Simulation summary

ωB97X-D3(BJ) predicts that gaseous MoCl4(NCMe)⁺ (doublet, cation of: (acetonitrile)tetrachloromolybdenum) has a largest chlorine–molybdenum–nitrogen bond angle of 180 degrees.
ωB97X-D3(BJ) predicts that gaseous MoCl5(NHtBu) (name: (tert-butylamido)pentachloromolybdenum) (remark: the neutral has a lower form) has a largest chlorine–molybdenum–nitrogen bond angle of 159 degrees.
ωB97X-D3(BJ) gives gaseous MoO2Cl2(NMe3) (name: dichlorodioxo(trimethylamine)molybdenum) a largest chlorine–molybdenum–nitrogen bond angle of 171 degrees, a smallest Cl–Mo–O valence angle of 102 degrees, a largest chlorine–molybdenum–oxygen bond angle of 123 degrees, an angle N-Mo-O of 83 degrees and an O–Mo–O angle of 110 degrees.
ωB97X-D3(BJ) predicts that gaseous MoCl4(NCMe)⁻ (quartet, anion of: (acetonitrile)tetrachloromolybdenum) has a largest chlorine–molybdenum–nitrogen bond angle of 170 degrees.